Computed values

Within r2SCAN meta-GGA, Cu5Ga in R32 is found to have a hyperbolic spectral bandwidth Δ(ħω) of 0.00 eV and an average interband ε₂ between 800 and 2500 nm of 29.